Simulation summary

Compound	Space group	System	Theory	DOS near E_F (about ±0.2 eV) [states/eV per atom]
In3AlPSb3	P3m1, no. 156	-	r2SCAN	0.041
Ga2Al2N3As	P3m1, no. 156	under 5 GPa	WC	0.133